| Crystal | Space group | Theory | Remark | Mixing energy relative to Hf<sub>2</sub>Pt<sub>5</sub>NiSi<sub>8</sub> and V<sub>2</sub>Pt<sub>5</sub>NiSi<sub>8</sub> in the Pm structure [meV/atom] |
|---|---|---|---|---|
| HfVPt5NiSi8 | Pm | LDA | doubtful: it includes the strain energy of another functional's geometry | -21.73 |